Computed values

We ran PBE+D3(BJ) on Sb$_2$O$_3$ [P2$_1$/c] and found that its mean separation ⟨d⟩ between antimony and its 3 closest neighbors is 2.070 Å. We ran PBE on B$_4$AlSbAs$_4$ [Cm] and found that its mean separation ⟨d⟩ between antimony and its 3 closest neighbors is 2.275 Å and its mean separation ⟨d⟩ between arsenic and its 3 closest neighbors is 2.144 Å. We ran r2SCAN+D3(BJ) on Bi$_2$InSbS$_6$ [Cm] and found that its mean separation ⟨d⟩ between antimony and its 3 closest neighbors is 2.539 Å and its mean separation ⟨d⟩ between indium and its 3 closest neighbors is 2.509 Å.